Calculated properties

Si2Cl6 adsorbed on Ni-terminated δ-Ni2Si(100) (axes b < a < c) precovered with 13.4 Si per nm², 1.05 nm² cell
functional: rev-vdW-DF2
max. Cl-Si bond length (adsorbate): 2.06 angstrom
length of the Si–Si bond in the adsorbed state: 2.36 angstrom